DFT results

With r2SCAN on HSE06 geometries, we obtain for a complex of a N-for-O substitution and an Y-for-Hf substitution in m-hafnium oxide (charge -1, spin 1/2, on the O site with 4 Hf at a mean 2.20 Å, about C1 symmetry, nucleus: O with 3 Hf at 2.04 to 2.15 Å, 2.79 Å from the atom with the most spin) (remark: this charge is never the stable one) an oxygen-17 quadrupole coupling constant (QCC) of -0.54 MHz and a net spin within the atom's Voronoi cell of 0.038 electrons.